Computed values

Q: What does r²SCAN give for a (201)-oriented surface of Sc₃Se₄ (Cmmm)?
A: The WF is 3.8 eV.

Q: What does r²SCAN give for a (110)-oriented surface of SrNi₂Al₃ (Cmcm) (nonmagnetic calculation)?
A: The WF is 3.1 eV.

Q: What does r²SCAN give for the (211) surface of HfPd (Pm-3m)?
A: The WF is 3.8 eV.

Q: What does r²SCAN give for the (02-21) surface of Y6Pt7Cu (R-3)?
A: The WF is 3.0 eV.

Q: What does r²SCAN give for a (101)-oriented surface of PtHg₂ (P4/mmm)?
A: The WF is 4.6 eV.

Task: estimate the r²SCAN result for a (110)-oriented surface of Ti₆C₂N (P4₂/mnm).
Answer: WF 3.5 eV

Task: estimate the r²SCAN result for a (111)-oriented surface of Cr₃B₂ (Cmmm) (nonmagnetic calculation).
Answer: WF 5.1 eV

Q: What does GGA-PBEsol give for a (71-1)-oriented surface of ZrPt₅Al (C2/m)?
A: The WF is 5.1 eV.

Q: What does r²SCAN give for a (101)-oriented surface of Hf₅ZrN₅ (C2/m)?
A: The WF is 2.6 eV.

Task: estimate the r²SCAN result for a (0001)-oriented surface of Sc₂VRe₃ (R-3m).
Answer: WF 2.7 eV

Q: What does r²SCAN give for a (110)-oriented surface of Sc₃ZrAs₄ (P4/mmm)?
A: The WF is 3.9 eV.

Task: estimate the r²SCAN result for a (110)-oriented surface of CaNiGa₃ (I4mm) (nonmagnetic calculation).
Answer: WF 3.7 eV

Task: estimate the r²SCAN result for a (01-12)-oriented surface of KMn₃Sb₄ (P-3m1).
Answer: WF 3.9 eV

Task: estimate the r²SCAN result for a (113)-oriented surface of Ta₄Re₃Pd (P4/mmm).
Answer: WF 4.3 eV

Task: estimate the r²SCAN result for a (001)-oriented surface of TbVSi (P4/nmm).
Answer: WF 2.7 eV

Task: estimate the r²SCAN result for a (151)-oriented surface of FeCo₂Si₃ (Cmmm).
Answer: WF 4.8 eV

Q: What does GGA-PBEsol give for the (11-2) surface of WSi2 (C2/m)?
A: The WF is 4.5 eV.
In experiments on WSi2 (I4/mmm), the work function is 4.7 eV (approximate mid-value of reported values).

Task: estimate the r²SCAN result for a (133)-oriented surface of Fe₂Pd₇ (Fmmm).
Answer: WF 4.9 eV

Task: estimate the r²SCAN result for a (0001)-oriented surface of corundum-type vanadium(III) oxide (R-3c).
Answer: WF 3.4 eV
As measured, V2O3 (R-3c) has a work function of 4.9 eV (average for clean surface).

Task: estimate the r²SCAN result for the (114) surface of Zr2ZnGa5 (I-4m2).
Answer: WF 4.1 eV

Q: What does r²SCAN give for the (110) surface of Ca3Ga2Te2O12 (I-42d)?
A: The WF is 6.0 eV.

Q: What does r²SCAN give for a (10-10)-oriented surface of Ba₂IrPd (P-3m1)?
A: The WF is 1.7 eV.

Task: estimate the r²SCAN+rVV10 result for the (112) surface of Hf2Zr4AgHg (Pmmm).
Answer: WF 3.8 eV

Q: What does r²SCAN give for a (101)-oriented surface of Zr₃Sb (P4₂/n)?
A: The WF is 3.7 eV.

Task: estimate the r²SCAN result for a (015)-oriented surface of SnGe₂ (Imma).
Answer: WF 4.7 eV

Task: estimate the r²SCAN+rVV10 result for the (100) surface of TaSeS (Pnma).
Answer: WF 5.8 eV

Task: estimate the r²SCAN result for a (130)-oriented surface of Zr₃As (Cmcm).
Answer: WF 3.8 eV

Q: What does r²SCAN give for the (100) surface of LaNi2Al3 (Cmcm) (no spin)?
A: The WF is 3.0 eV.

Q: What does r²SCAN+rVV10 give for a (102)-oriented surface of Ca₅Ag₂Sb (I4/mcm)?
A: The WF is 3.0 eV.

Task: estimate the r²SCAN result for a (001)-oriented surface of Y₅CSe₄ (I4/m).
Answer: WF 2.5 eV

Task: estimate the r²SCAN result for the (310) surface of CoNi2 (Cmcm).
Answer: WF 4.8 eV

Q: What does r²SCAN give for a (115)-oriented surface of BaCu₂P₄ (Fddd)?
A: The WF is 4.2 eV.